Computed values

crystal	space group	case	functional	remark	result
Cs$_2$LiRhCl$_6$	P$\bar{3}$m1, #164	-	r2SCAN+D3(BJ)+SOC	doubtful	directionally averaged hole effective mass (harmonic mean) 4.006 m₀
TaHfMoS$_6$	P3m1, #156	fixed TaTiMoS$_6$ cell	PBEsol	-	electronic density of states near the Fermi level (within about 0.2 eV) 0.349 states/eV per atom
Hf$_2$Ti$_2$C	P$\bar{3}$m1, #164	-	HSEsol	-	lowest ω$_{opt}$(Γ) (< 0 if imaginary) 89.07 1/cm
Hf$_5$Zn	P4/mmm, #123	-	r2SCAN+SOC	-	electronic density of states near the Fermi level (within about 0.4 eV) 1.004 states/eV per atom